crystal, system, functional, remark, "log10 of the site-normalised net rate (s⁻¹) at 150 °C, parallel reactions not considered", "log10 of the site-normalised net rate (s⁻¹) at 250 °C, parallel reactions not considered", "log10 of the site-normalised net rate (s⁻¹) at 350 °C, parallel reactions not considered"
a-SiO2 slab with 4.1 surface OH per nm², "reaction O-H* + RuCp2 → O-Ru(C5H5)* + CpH (RuCp2 = bis(cyclopentadienyl)ruthenium) at a full inhibitor layer of bis(dimethylamino)dimethylsilane (bound by SiMe2(NMe2)2 + H* → SiC4H12N* + C2H7N; 2.1 per nm²), less one molecule per cell,, lateral cell area 1.45 nm², under 10 Pa of gas", transition-state theory on r2SCAN+rVV10, not checked against measurements; one patch of a glass that a learned potential made; the reference layer relaxed to a lower form; the slab has a lower form; with estimated vibrations, -20.6, -16.8, -14.2
bare Ru(0001) surface, "reaction [C4H10O3P]H* + Ru(EtCp)(dmpd) → [C4H10O3P]Ru(EtCp)* + Hdmpd (Ru(EtCp)(dmpd) = (2,4-dimethylpentadienyl)(ethylcyclopentadienyl)ruthenium) at a full inhibitor layer of butylphosphonic acid (bound by BuPO3H2 → PC4H10O3* + ½ H2; 5.7 per nm²), lateral cell area 1.57 nm², under 10 Pa of gas", transition-state theory on rev-vdW-DF2//r2SCAN+rVV10, "not checked against measurements; from a constrained structure, not a true saddle; the final products' energy is unknown; the reference layer relaxed to a lower form; with estimated vibrations", -80.1, -65.0, -54.7
bare W(110) surface, "reaction [C2H3O2]* + Mo(C6H6)2 → [C2H3O2]Mo(C6H6)* + C6H6 at a full inhibitor layer of acetic acid (bound by AcOH → C2H3O2* + ½ H2; 7.4 per nm²), less one molecule per cell,, lateral cell area 1.48 nm², under 10 Pa of gas", transition-state theory on r2SCAN+rVV10, "not checked against measurements; a lower path may exist; a structure isn't fully relaxed; from a constrained structure, not a true saddle; the top may be a constrained point on the way into the layer; the true top may be higher; with estimated vibrations", -29.5, -24.0, -20.2
amorphous Si3N4 with 4.3 NH2 and 4.3 NH per nm², "reaction [C5H7O2]* + Ru(dmbd)(CO)3 → [C5H7O2]Ru(dmbd)(CO)2* + CO (Ru(dmbd)(CO)3 = tricarbonyl(2,3-dimethylbutadiene)ruthenium) at a full inhibitor layer of acetylacetone (enol) (bound by Hacac + NH2* → C5H7O2* + NH3; 3.4 per nm²), 1.16 nm² cell, gas at 10 Pa", transition-state theory on optB88-vdW//r2SCAN+rVV10, not checked against measurements; an unconfirmed saddle; its edge-sharing tetrahedra may be unusually reactive; one patch of a glass that a learned potential made; the slab has a lower form; with estimated vibrations, -10.3, -8.4, -7.1